cesium rubidium gold antimonide (CsRb2Au3Sb2) (R-3m, #166); DFT-PBEsol; average volume per atom: 32.8 Å^3/atom
intermetallic Ir2Ni3Cu3Al8 (P4mm, #99), Li at the Cu position (next to 8 Al, 1 Cu and 5 Ir), on 1 of 6 sublattice sites; optPBE-vdW; DOS near EF (about ±0.4 eV): 0.334 states/eV per atom
intermetallic La3NiAl5 (P31m, #157), Sn at the Al position (9-fold site), on 1 of 15 sublattice sites; DFT-PBEsol; DOS near EF (about ±0.4 eV): 0.672 states/eV per atom
stannite Cu2ZnSiTe4 (I-42m), B substituting for Zn, 1 in 4; DFT-r2SCAN; unit-cell edge length a: 5.955 Å; c-axis length: 11.74 Å; average distance from the dopant site to its 4 nearest neighbors: 2.347 Å; lattice volume change on a per-atom basis: -2.138 %
titanium niobium gallium antimonide (Ti7Nb3Ga3Sb3) (P-62m, #189); DFT-r2SCAN; DOS near EF (about ±0.4 eV): 0.785 states/eV per atom
RuSn (Pm-3m), neutral Sn vacancy, 32-atom cell, Sn-rich; rVV10 (remark: doubtful: it includes the strain energy of another functional's geometry); E_form: 0.76 eV
tantalum sulfide (TaS2) (R-3m, #166), Ag at the Ta position, on 1 of 8 sublattice sites; rVV10; substitution energy: 3.72 eV
Sn3S4Se2, neutral Se vacancy in a sheet, 27-atom cell; DFT-r2SCAN; conduction band minimum below the vacuum level: 5.03 eV
intermetallic NbAu2 (Cmcm, #63), (001) surface plane, 9.6 Å thick layer; DFT-HSE06; computed band-gap energy: 0.00 eV
SnSi5C6 (C222, #21), B at the C position (next to 4 Si), on 1 of 12 sublattice sites; DFT-HSE06; computed largest gap near EF: 1.580 eV; computed gap between the highest occupied and lowest unoccupied levels: 0.000 eV
Mg2ZnS2Se (Cmc2_1, #36), (100) surface plane, 17.9 Å thick layer; DFT-PBEsol; conduction band minimum below the vacuum level: 3.30 eV
Ca3Mg2Ag (P4/mmm), (110) surface, 7.9 Å film; DFT-r2SCAN; mean NN distance: 3.213 Å; geometric slab thickness excluding atomic radii: 5.571 Å; min. internuclear distance: 3.043 Å
intermetallic BaPdSn (P2_13, #198), (110) surface plane, 10.0 Å thick layer; DFT-PBEsol; E_vac − EF: 2.79 eV
YSc4In3N8 (C2/m), neutral N vacancy (next to 2 In, 2 Sc and 2 Y), 32-atom cell, from the pure elements; SevenNet-l3i5+D3(BJ) (machine-learned potential); E_form: 2.66 eV
silver zinc fluoride (Ag2ZnF5) (Cmcm, #63), (010) surface plane, 10.8 Å thick layer; DFT-HSE06; DOS near EF (about ±0.2 eV): 0.302 states/eV per atom
hafnium zirconium phosphide (HfZr5P6) (C2/m, #12), Ta at the Zr position (site 3 of 3), on 1 of 15 sublattice sites; AM05 (remark: doubtful: it includes the strain energy of another functional's geometry); substitution energy: 1.92 eV